{"compound": "trigonal TiGe₂O₆", "space_group": "No. 162", "method": "SevenNet-l3i5 (machine-learned potential)", "E_f [eV atom⁻¹]": -2.0}
{"compound": "rhombohedral ordered Cd₀.₂₅Hg₀.₂₅Zn₀.₅Te", "space_group": "No. 160", "method": "rev-vdW-DF2", "remark": "doubtful: it includes the strain energy of another functional's geometry", "E_f [eV atom⁻¹]": -0.3}